Calculated properties

initially clean Si(100)-p(2×2) (asymmetric dimers) with 3.4 HBr/nm² added, recoil ejection of Br from the surface, T = 0 K, cell area A = 1.18 nm², E_recoil = 5.01 eV, outward and ⊥ surface, outermost Br bound to 1 surface Si, single trajectory; r2SCAN molecular dynamics; E_kin,⊥ of the Br atom at 16.19 fs: 4.17 eV; E_kin,⊥ of the Br atom at 33.79 fs: 3.00 eV; E_kin,⊥ of the Br atom at 53.59 fs: 2.00 eV; E_kin,⊥ of the Br atom at 77.79 fs: 1.19 eV; E_kin,⊥ of the Br atom at 110.79 fs: 0.74 eV
initially bare Cu(111), then modified (added Br: 4.6 per nm²), recoil ejection of Br from the surface, kick along the outward normal to the Br atom, which has 3 Br-Cu bonds to the surface and lies 0.01 Å below the highest atom, 0.66 nm² cell at 0 K, one trajectory after a recoil of 3.613 eV; r2SCAN molecular dynamics; E_kin,⊥ of the Br atom at 17.54 fs: 3.08 eV; E_kin,⊥ of the Br atom at 38.74 fs: 2.18 eV; E_kin,⊥ of the Br atom at 64.41 fs: 1.43 eV; E_kin,⊥ of the Br atom at 90.59 fs: 0.98 eV; E_kin,⊥ of the Br atom at 126.33 fs: 0.66 eV